Calculated properties

[PET-OMAD-S (machine-learned potential)] Pb3SnS3Se(11-20) slab (space group No. 160), film 8.4 angstroms in thickness: surface energy = 0.31 J m-2